crystal & space group & functional & result \\
\hline
Lu5Rh3 & P63/mcm & r2SCAN meta-GGA & average QTAIM charge of Lu 1.33 e; average QTAIM charge of Rh -2.22 e \\
monoclinic Cu2ZnF8 & P2_1/c & r2SCAN + spin-orbit coupling & hole-band spin splitting 0.00 meV; valence-band spin-splitting constant 0.00 eV Å; SOC-induced conduction-band spin splitting 0.00 meV; conduction-band spin-splitting constant α 0.00 eV Å \\
monoclinic Nb2Cr4Al3C3 & C2/c & r2SCAN meta-GGA & D(E_F) 0.30 per eV per atom \\
cubic UPb3 & Pm-3m & r2SCAN meta-GGA & CIELAB lightness L* 86; CIE 1976 a* coordinate 2; b* coordinate in CIELAB colour space 5; C*_ab 6 \\